Calculated properties

Q: What does r2SCAN give for RbMg(CO3)F (#189)?
A: The shear modulus is 31 GPa and the Young's modulus is 82 GPa.

Q: What does r2SCAN+rVV10 give for Ti2AsTe2 (#166)?
A: The shear modulus is 28 GPa and the Young's modulus is 69 GPa.

Q: What does r2SCAN give for Zr4TaGe4 (#76)?
A: The shear modulus is 91 GPa and the Young's modulus is 225 GPa.

Task: estimate the r2SCAN+rVV10 result for BiTeS (P21/c).
Answer: shear modulus 17 GPa and Young's modulus 43 GPa

Task: estimate the r2SCAN result for Ta4Nb2W3 (#139).
Answer: shear modulus 50 GPa and Young's modulus 140 GPa

Q: What does r2SCAN give for Sr3Ta6Si4O26 (#189)?
A: The shear modulus is 77 GPa and the Young's modulus is 182 GPa.

Task: estimate the r2SCAN result for Ra4HfO6 (R-3c).
Answer: shear modulus 35 GPa and Young's modulus 91 GPa

Task: estimate the r2SCAN result for V36MoRh17C18 (#187).
Answer: shear modulus 107 GPa and Young's modulus 282 GPa

Q: What does r2SCAN+rVV10 give for Re2Rh (#63)?
A: The shear modulus is 197 GPa and the Young's modulus is 503 GPa.

Q: What does r2SCAN+rVV10 give for CaNi4Zn (P-6m2)?
A: The shear modulus is 65 GPa and the Young's modulus is 167 GPa.

Task: estimate the r2SCAN+rVV10 result for Ag24IrP7Te32 (#1).
Answer: shear modulus 12 GPa and Young's modulus 32 GPa

Q: What does r2SCAN give for CuNbO3 (C2)?
A: The shear modulus is 25 GPa and the Young's modulus is 69 GPa.

Task: estimate the r2SCAN+rVV10 result for Cu7Au (#225).
Answer: shear modulus 57 GPa and Young's modulus 154 GPa

Task: estimate the r2SCAN result for Bi7SnRu16O48 (#8).
Answer: shear modulus 64 GPa and Young's modulus 167 GPa

Task: estimate the r2SCAN+rVV10 result for LaZrSbO6 (P312).
Answer: shear modulus 56 GPa and Young's modulus 148 GPa

Task: estimate the r2SCAN result for Sr3Y2Ge3O12 (#230).
Answer: shear modulus 56 GPa and Young's modulus 145 GPa

Task: estimate the r2SCAN+rVV10 result for La3SbSe2 (Immm).
Answer: shear modulus 36 GPa and Young's modulus 92 GPa

Task: estimate the r2SCAN+rVV10 result for Sr2Ru3O10 (C2/m).
Answer: shear modulus 29 GPa and Young's modulus 76 GPa

Task: estimate the r2SCAN+rVV10 result for Sc4GeS3 (#139).
Answer: shear modulus 68 GPa and Young's modulus 167 GPa

Q: What does r2SCAN give for LaMg2PN4 (#121)?
A: The shear modulus is 77 GPa and the Young's modulus is 196 GPa.

Task: estimate the r2SCAN result for CoIn8 (#189).
Answer: shear modulus 17 GPa and Young's modulus 46 GPa

Task: estimate the r2SCAN+U result for Sr16MnV7O32 (#12).
Answer: shear modulus 70 GPa and Young's modulus 180 GPa

Task: estimate the r2SCAN result for VFe3Si2 (#12).
Answer: shear modulus 148 GPa and Young's modulus 367 GPa

Task: estimate the r2SCAN result for AgZn4 (#11).
Answer: shear modulus 44 GPa and Young's modulus 115 GPa